First-principles data

Crystal, Space group, System, Theory, CBM depth below vacuum [eV], experiment
orthorhombic Ta2O5 (ditantalum pentoxide), #59, "(010) surface, thickness t = 19.5 Å", r2SCAN, 4.40, Ta2O5 (phase not stated): electron affinity = 3.3 eV
(11-20)-oriented rhombohedral ordered In0.4Al0.6Sb surface, #160, thickness t = 4.5 Å, PBE, 3.73, -